* ferroelectric LiTaO3 in R3c, Pt on Li's site, with the pure elements as reservoirs: DFT-HSE06 (remark: a hybrid suits this metal reservoir poorly; not checked against measurements) defect formation energy ΔHD,q (q = -1, EF = EV) 9.90 eV
* isolated Au adatom at the A step of stepped Zr(0001) (square microfacet): transition-state theory on RPBE with PBEsol's prefactor (remark: the same calculation in r2SCAN+rVV10 missed its lab check on barriers; the program warned about an electronic state; the slab's magnetism may be an artefact; only a scale, as the barrier is under 3 kT) k_terrace per path for hopping (T = 400 °C) 7.6e+10 s⁻¹
* outward hopping of F at the Si termination of PtSi(011), axis convention b < a < c, θ(F) = 1.3 nm⁻², hop from the preferred site 0–2.37 Å deep to the preferred adsorption site: rev-vdW-DF2 (remark: not checked against measurements; the saddle leads to a state with a displaced host atom) ZPE-uncorrected overall barrier 1.11 eV, change in the energy barrier on including zero-point energy -0.01 eV, frequency prefactor evaluated at 300 °C 3.7e+12 s⁻¹
* reaction [Au(H2O)2]⁺ + Br⁻ ⇌ [AuBr(H2O)] + H2O in aqueous solution: ωB97M-V/C-PCM//B3LYP-D4 with no outer waters (remark: the same calculation in ωB97M-V/SMD missed its lab check) log K for binding at 25 °C 17.3
* bare Ni(111) substrate, ordered monolayer of the thiol C6H6S (R-SH → RS* + ½ H2, R = phenyl), 3.85 molecules per square nanometre, with 2 in the computational cell: rev-vdW-DF2 (remark: this kind of calculation missed its lab check; such changes were mostly too negative; a ring has leant over, and binds through its carbons) work-function modification Δϕ due to the coating -1.71 eV
* cubic Sc2O3 in Ia-3, cubic, N_i: DD-RSH-CAM (remark: a lower state may be missing; this method missed its lab check on levels) zero-phonon energy for hole capture at a centre of charge -1 3.88 eV, Franck–Condon relaxation energy on hole trapping by the -1 charge state 1.45 eV, average phonon energy for hole capture in charge state -1 92 meV, Huang–Rhys factor (lower bound) for hole capture in the -1 charge state 15.7, classical barrier height Eb for nonradiative h⁺ capture at q = -1 1.02 eV, peak emission energy Eem for hole capture at charge -1 (if radiative) 2.43 eV
* Q³ α-cristobalite SiO2(101) surface (4.9 SiOH nm⁻²), band of the Si-C stretch of CH3 bonded to Si (mixed with the skeletal bend at Si bonded to C, two N and O; one mode per cell) at the reacting site after the step O-H* + SiMe2(NMe2)2 → O-SiMe(NMe2)2* + CH4, 1.6 nm² per periodic cell: r2SCAN+rVV10 (remark: not checked against measurements; the product may have lower forms) infrared intensity I⊥ (per cell, field perpendicular to the surface plane) 1.7 km/mol
* hexagonal La2O3 in P-3m1, Hf on La's site next to a vacancy of La, in its lowest form at each charge: DD-r2SCAN (remark: the supercell may bias an open shell's anisotropy; not checked against measurements) gradient of formation energy against tensile biaxial strain, (001) plane, charge -3, p-type limit (EF at VBM) -139 meV/%, strain sensitivity of the defect formation energy under [100] uniaxial tensile stress, signed minimum over orientations (q = -3, Fermi level at VBM) -49 meV/%, max. dE_f/dε over orientations (uniaxial stress ∥ [100], tensile ε > 0, q = -3, EF = E_VBM) -10 meV/%